{"formula": "cubic Y2O3", "sg": "Ia-3", "case": "Sc on Y's site, charge +1, spin 1/2, on the Y site with 6 O at a mean 2.28 Å, about C1 symmetry, nucleus: Sc with 6 O at 2.07 to 2.29 Å, part of the defect, 2.29 Å from the atom with the most spin", "xc": "HSE06 hybrid DFT", "remark": "transition-metal guests' couplings missed their lab check", "isotropic ⁴⁵Sc hyperfine coupling a [MHz]": -11.1, "axial ⁴⁵Sc hyperfine coupling b (A∥ = a + 2b) [MHz]": -0.26}
{"formula": "polar orthorhombic HfO2", "sg": "No. 29", "case": "Sc_{Hf}-Zr_{Hf} complex, charge 0, spin 1/2, about C1 symmetry, nucleus: Sc with 7 O at 2.11 to 2.30 Å, part of the defect, 2.16 Å from the atom with the most spin", "xc": "PBEsol on HSE06 geometries", "remark": "transition-metal guests' couplings missed their lab check; the electron may be partly the host's own", "isotropic ⁴⁵Sc hyperfine coupling a [MHz]": -10.1, "axial ⁴⁵Sc hyperfine coupling b (A∥ = a + 2b) [MHz]": -0.30}
{"formula": "ordered Hf0.5Zr0.5O2", "sg": "No. 7", "case": "Sc_{Hf}-Ta_{Hf} complex, polar orthorhombic phase, Hf and Zr in alternate (001) planes, charge -1, spin 1/2, about C1 symmetry, nucleus: Sc with 7 O at 2.07 to 2.39 Å, part of the defect, 3.52 Å from the atom with the most spin", "xc": "HSE06 hybrid DFT", "remark": "transition-metal guests' couplings missed their lab check", "isotropic ⁴⁵Sc hyperfine coupling a [MHz]": -0.62, "axial ⁴⁵Sc hyperfine coupling b (A∥ = a + 2b) [MHz]": 0.33}
{"formula": "wurtzite GaN", "sg": "P63mc", "case": "Cd on Ga's site next to Sc on Ga's site, charge 0, spin 1/2, about Cs symmetry, nucleus: Sc with 4 N at 2.04 to 2.07 Å, part of the defect, 5.2 Å from the atom with the most spin", "xc": "DD-PBE0 on HSE06 geometries", "remark": "transition-metal guests' couplings missed their lab check", "isotropic ⁴⁵Sc hyperfine coupling a [MHz]": 7.20, "axial ⁴⁵Sc hyperfine coupling b (A∥ = a + 2b) [MHz]": 2.04}